Computed values

Within DFT (PBE), a film, in (100) orientation, of TiSi (titanium monosilicide) (around 11 Å in thickness) (remark: doubtful) is found to have a DOS within ~0.2 eV of E_F of 0.635 states/eV per atom.
Substitutional Pd on the Ni site in NiAl (nickel monoaluminide) [Cmmm] (doped with 12.5% palladium and biaxially strained by -2% in the (110) plane) was studied in DFT (PBEsol), where its DOS within ~0.4 eV of E_F equals 0.413 states/eV per atom.
The (010) surface of α-PbO2-type SnO2 [Pbcn] (5.8 Å film) was studied in DFT (PBE), where its specific surface energy equals 1.3 J m-2.
When ZnTe (F-43m) is measured, the formation enthalpy is -120 kJ/mol (cubic). Within rev-vdW-DF2, ZnTe (zinc telluride) is found to have an E_f of -0.4 eV/atom.
The (11-20) surface plane of In2GaP3 [P3m1] (6.1-Å-thick slab) was studied in DFT (PBEsol), where its specific surface energy equals 0.7 J m-2.
Experimentally, NbN (phase not stated) has a work function of 3.92 eV. The (11-20) surface of WC-type NbN [P-6m2] (7.4 Å film) was studied in DFT (PBE), where its E_vac − E_F equals 4.0 eV.
Neutral interstitial Zr in Hf2ZrS4Se2 [C2/m] (27-atom cell, μ_i = μ_i(pure element)) was studied in revTPSS (remark: doubtful: it includes the strain energy of another functional's geometry), where its formation energy E_f equals -1.6 eV.
The (010) surface of In3Ga3Sb2As4 [Cm] (12.8 Å film) was studied in PET-OMat-S (machine-learned potential), where its specific surface energy equals 0.5 J m-2.
In the lab, Li5Sn2 (R-3m) shows a formation enthalpy of -282 kJ/mol (δ). Li5Sn2 [R-3m] was studied in PBE+SOC (remark: doubtful: it includes the strain energy of another functional's geometry), where its E_f equals -0.4 eV/atom.
The (111) surface plane of L12 Ni3Fe [Pm-3m] (6.0-Å-thick slab) was studied in DFT (PBEsol), where its specific surface energy equals 2.4 J m-2.
Within DFT (PBE), the (11-20) surface plane of TiSiC2 [P6_3mc] (4.8-Å-thick slab) is found to have a valence band maximum below the vacuum level of 4.0 eV.
HfN (hafnium nitride) [I4/mmm] (+0.75% biaxial strain in the (001) plane) was studied in DFT (PBE), where its DOS within ~0.4 eV of E_F equals 0.307 states/eV per atom.
Si7C [Cm] was studied in r2SCAN meta-GGA, where its mean bond length at the Si site for 4-fold coordination equals 2.286 Å and its mean bond length at the C site for 4-fold coordination equals 2.026 Å.
Within DFT (PBE), Sn2Pb3Si3 [Pm] is found to have a mean bond length at the Si site for 4-fold coordination of 2.665 Å and a mean bond length at the Pb site for 4-fold coordination of 2.816 Å.
Experiment gives Y2O3 (cubic, Ia-3) a mean surface energy of 1.66 J/m² (surface enthalpy). The (11-20) surface plane of A-type yttrium oxide (3.6-Å-thick slab) was studied in DFT-LDA, where its specific surface energy equals 1.5 J m-2.
Within DFT (PBEsol), CoNi2Cu3 [P3m1] is found to have an E_f of 0.0 eV/atom.